DFT results

ordered In$_{0.6}$Al$_{0.2}$Ga$_{0.2}$P (space group Pm, monoclinic) was studied in SOGGA, where its excess enthalpy over a mechanical mixture of R3m In$_{3}$Al$_{2}$P$_{5}$ and R3m In$_{3}$Ga$_{2}$P$_{5}$ equals 0.671 meV per atom.
Within DFT (PBEsol), Sn$_{3}$Ge$_{2}$Si$_{7}$ (space group Cm, monoclinic) is found to have a DOS near E$_{F}$ (about ±0.4 eV) of 0.136 states/eV per atom.
Ta$_{6}$Mo (space group I4/mmm, tetragonal) was studied in r2SCAN meta-GGA, where its cell length a equals 3.269 Å and its lattice constant c equals 23.10 Å.
Within HSE06+D3(BJ), an atomically thin sheet of Nb$_{2}$CSe$_{2}$ (space group R-3m, rhombohedral) (3 layers) is found to have a calculated band gap of 0.0 eV.
Within r2SCAN meta-GGA, TaWGeSi$_{3}$ (space group P4mm, tetragonal) is found to have a DOS near E$_{F}$ (about ±0.4 eV) of 0.220 states/eV per atom.
Within HSE12, the (001) Zr$_{3}$CoGe$_{2}$ surface (space group Pnma, orthorhombic) (5.2 Å film) is found to have a calculated band gap of 0.0 eV.
the (110) Mg$_{3}$Gd surface (space group Fm-3m, cubic) (7.7 Å film) was studied in LDA (VWN) (remark: not the ground state; doubtful: it includes the strain energy of another functional's geometry), where its surface energy per unit area equals 1.0 J m-2.
the (100) CaGeO$_{3}$ perovskite surface (space group Pnma, orthorhombic) (8.0 Å film) was studied in DFT (PBEsol), where its valence band maximum below the vacuum level equals 6.4 eV.